DFT results

trigonal MgCd3S4 (magnesium cadmium sulfide) [P3m1, trigonal] / PBE0 / theoretical widest gap near the Fermi level 3.208 eV / theoretical gap between filled and empty levels 3.208 eV
tetragonal H4Pb2CuO4Cl2 [P4mm, tetragonal], substitutional bromine impurity at the chlorine site (Br_{Cl}) (1-fold site), 1 out of 4 / HSE06 hybrid DFT / substitution energy 0.33 eV
orthorhombic Ba4BiTeO [Cmcm, orthorhombic], neutral barium-site vacancy (V_{Ba}) (13-fold site), pure-element reservoirs, 28-atom supercell / PET-MAD-S 1.6 (machine-learned potential) / formation energy 0.54 eV
VNi5, (110) film, about 9 Å thick ({311} on the underlying cubic axes), with Pd for the outermost Ni / vdW-DF2 / work function 4.91 eV
monoclinic intermetallic La2PtSn2(010) slab [C2/m, monoclinic], thickness t = 7.0 Å / HSE06 hybrid DFT (remark: doubtful: it includes the strain energy of another functional's geometry) / surface energy 1.19 J/m²
YRu2GeSi [I4mm], (100) surface, 8.3 Å film / DFT-LDA (remark: doubtful: it includes the strain energy of another functional's geometry) / surface energy 2.41 J/m²
orthorhombic YPt2Si (yttrium platinum silicide) [Pnma, orthorhombic], substitutional germanium impurity at the silicon site (Ge_{Si}), 1 out of 8 / HSE06 hybrid DFT / density of states within about 0.4 eV of the Fermi level 0.290 states/eV per atom
tetragonal Nd2Fe2O3Se2 [I4/mmm, tetragonal] / HSE06 hybrid DFT / largest spin moment on one atom 3.284 μB
rhombohedral Zr4C3P(11-20) slab [R-3m, rhombohedral], thickness t = 5.1 Å / DFT (PBEsol) / density of states within about 0.2 eV of the Fermi level 0.508 states/eV per atom
triclinic VNb4O12 (vanadium niobium oxide) [P1, triclinic], neutral oxygen-site vacancy (v_{O}) (site 12 of 12), pure-element reservoirs, 34-atom supercell / DFT (PBEsol) / formation energy 5.12 eV
rhombohedral Ba3NiO4 (barium nickel oxide) [R-3c, rhombohedral], substitutional tin impurity at the nickel site (Sn_{Ni}), 1 out of 4 / DFT (PBEsol) / net spin moment of the cell 6 μB / largest spin moment on one atom 1.234 μB
orthorhombic NiMoO4 (nickel molybdenum oxide) [Cmcm, orthorhombic], (110) surface plane, thickness t = 4.7 Å / optB88-vdW / ionization potential 6.93 eV
triclinic AsTeS2 [P1, triclinic], substitutional germanium impurity at the arsenic site (Ge_{As}) (site 1 of 2), 1 out of 8 / DFT-LDA / theoretical widest gap near the Fermi level 0.245 eV / theoretical gap between filled and empty levels 0.000 eV
tetragonal LaCrCl5F [I4mm, tetragonal] / PBEsol+U / volume 29.3 Å³ per atom
tetragonal intermetallic Ta4NbIr5(101) slab [P4/mmm, tetragonal], thickness t = 11.3 Å / vdW-DF-cx / work function 4.51 eV
orthorhombic HfCoSi3 (hafnium cobalt silicide) [Cmmm, orthorhombic], (100) surface plane, thickness t = 7.6 Å / vdW-DF-cx (remark: doubtful: it includes the strain energy of another functional's geometry) / surface energy 2.16 J/m²